Simulation summary

Calculations on the reaction [C2H4S2]H* + Hf(NMe2)4 → [C2H4S2]Hf(NMe2)3* + HNMe2 (Hf(NMe2)4 = tetrakis(dimethylamido)hafnium) at a full inhibitor layer of 1,2-ethanedithiol (bound by ethanedithiol → C2H5S2* + ½ H2; 3.2 per nm²), less one molecule per cell, on bare ruthenium(0001) (1.57 nm² cell) with optB88-vdW//r2SCAN+rVV10 (remark: not checked against measurements) yield an apparent barrier (transition state vs. separated reactants) of -0.94 eV, a barrier height measured from the adsorbed state of 0.34 eV, a reaction energy from the separated reactants to the adsorbed products of -2.15 eV and an overall energy change of reaction from isolated reactants to isolated products of -1.53 eV.
With r2SCAN+rVV10, we obtain for the reaction MoO2Cl2 → MoO2Cl* + Cl* at a full inhibitor layer of (dimethylamino)trimethylsilane (bound by SiMe3(NMe2) → SiC3H9* + C2H6N*; 1.2 per nm²) on W(110), with half a layer of O in threefold hollows (2×1) (1.70 nm² cell) (remark: not checked against measurements; an unconfirmed saddle) an apparent barrier (transition state vs. separated reactants) of -2.16 eV, a barrier height measured from the adsorbed state of 0.13 eV and a transition-state energy difference between the inhibited and uninhibited surfaces (inhibited − uninhibited, each at its best site) of 0.09 eV.
With r2SCAN+rVV10, we obtain for the reaction [C4H9S]* + Ru(EtCp)2 → EtCp* + [C4H9S]Ru(EtCp) (Ru(EtCp)2 = bis(ethylcyclopentadienyl)ruthenium) at a full inhibitor layer of butanethiol (bound by BuSH → C4H9S* + ½ H2; 7.0 per nm²) on bare rhodium(111) (0.99 nm² cell) (remark: not checked against measurements; a structure isn't fully relaxed; a surface atom is drawn up, over an unknown barrier; an inhibitor lifts off the surface, over an unknown barrier; from a constrained structure, not a true saddle; r2SCAN+rVV10's magnetism here may be an artefact) an apparent barrier (transition state vs. separated reactants) of 4.79 eV and a barrier height measured from the adsorbed state of 5.40 eV.
Calculations on the reaction Hf(NMe2)4 → HfC8H24N4(H)* (in which the surface's O-H bond parts, with what it took from the surface in brackets; Hf(NMe2)4 = tetrakis(dimethylamido)hafnium) at a full inhibitor layer of isopropanol (bound by iPrOH + OH* → C3H7O* + H2O; 5.0 per nm²), less one molecule per cell, on amorphous HfO2 with 6.7 OH per nm² (1.19 nm² cell) with r2SCAN+rVV10 (remark: not checked against measurements; one patch of a glass that a learned potential made) yield an apparent barrier (transition state vs. separated reactants) of 0.25 eV, a barrier height measured from the adsorbed state of 0.97 eV and a reaction energy from the separated reactants to the adsorbed products of 0.14 eV.